Computed values

formula; symmetry; case; method; remark; result
wurtzite-derived magnesium germanium nitride (010); -; 6.6 Å film; DFT (PBEsol); -; "mean distance to the closest neighbouring atom 1.860 angstrom; separation of the film's two opposite outermost atomic planes 5.323 angstrom; minimum interatomic distance 1.750 angstrom"
AlCl2FeO2; #25; freestanding sheet, 1 layer; rev-vdW-DF2; not the ground state; "mean distance to the closest neighbouring atom 2.052 angstrom; thickness excluding van der Waals radii 5.165 angstrom; cell length a 3.202 angstrom; lattice constant b 3.699 angstrom"
GeSiN2O; Cc; (010) surface, 5.7 Å film; DFT (PBE); -; "mean distance to the closest neighbouring atom 1.683 angstrom; separation of the film's two opposite outermost atomic planes 4.379 angstrom; minimum interatomic distance 1.627 angstrom"
yttrium nickel borocarbide (100); #139; 3.5 Å film; DFT (PBEsol); -; "mean distance to the closest neighbouring atom 1.799 angstrom; separation of the film's two opposite outermost atomic planes 1.946 angstrom; minimum interatomic distance 1.472 angstrom"
GaAl; -; (10-10) film, about 8 Å thick ({211} on the underlying cubic axes), with Zn for the outermost Al; DFT (PBEsol); -; "mean distance to the closest neighbouring atom 2.733 angstrom; thickness excluding van der Waals radii 7.193 angstrom; d_NN between a substituted site and the rest of the film 2.676 angstrom"
distrontium copper trioxide (001); #71; 6.4 Å film; DFT (PBE); -; "mean distance to the closest neighbouring atom 2.169 angstrom; separation of the film's two opposite outermost atomic planes 3.922 angstrom; minimum interatomic distance 1.961 angstrom"
S4SnTi (110); #74; 5.0 Å film; DFT (PBEsol); -; "mean distance to the closest neighbouring atom 2.343 angstrom; separation of the film's two opposite outermost atomic planes 3.144 angstrom; minimum interatomic distance 2.266 angstrom"
KFe2S3; Cmcm; (110) surface, 20.0 Å film; DFT (PBEsol); doubtful; "mean distance to the closest neighbouring atom 2.285 angstrom; separation of the film's two opposite outermost atomic planes 18.61 angstrom; minimum interatomic distance 2.090 angstrom"
yttrium tetraboride (100); #127; 3.5 Å film; DFT (LDA); -; "mean distance to the closest neighbouring atom 1.799 angstrom; separation of the film's two opposite outermost atomic planes 2.367 angstrom; minimum interatomic distance 1.524 angstrom"
Mn3Ir; P63/mmc; (10-10) surface, 8.8 Å film; DFT (PBEsol); doubtful; "mean distance to the closest neighbouring atom 2.374 angstrom; separation of the film's two opposite outermost atomic planes 7.241 angstrom; minimum interatomic distance 2.313 angstrom"
fluorite-type cobalt disilicide (110); -; 9.4 Å film; DFT (PBEsol); -; "mean distance to the closest neighbouring atom 2.293 angstrom; separation of the film's two opposite outermost atomic planes 7.545 angstrom; minimum interatomic distance 2.287 angstrom"
alumotantite (aluminum orthotantalate); -; (010) facet, 16.9 Å film; DFT (PBEsol); -; "mean distance to the closest neighbouring atom 1.856 angstrom; separation of the film's two opposite outermost atomic planes 15.73 angstrom; minimum interatomic distance 1.771 angstrom"
AuCu5; -; (001) film, about 13 Å thick ({111} on the underlying cubic axes), with Mg for the outermost Cu; DFT (PBE); -; "mean distance to the closest neighbouring atom 2.603 angstrom; thickness excluding van der Waals radii 13.46 angstrom; d_NN between a substituted site and the rest of the film 2.702 angstrom"
AlAs2Ga2P (100); #119; 7.9 Å film; DFT (PBEsol); -; "mean distance to the closest neighbouring atom 2.389 angstrom; separation of the film's two opposite outermost atomic planes 6.526 angstrom; minimum interatomic distance 2.324 angstrom"
CGeSi4 (010); #44; 7.2 Å film; DFT (PBEsol); -; "mean distance to the closest neighbouring atom 2.124 angstrom; separation of the film's two opposite outermost atomic planes 6.263 angstrom; minimum interatomic distance 1.856 angstrom"
Al2Cu (10-10); #164; 12.3 Å film; DFT (PBEsol); -; "mean distance to the closest neighbouring atom 2.485 angstrom; separation of the film's two opposite outermost atomic planes 11.02 angstrom; minimum interatomic distance 2.453 angstrom"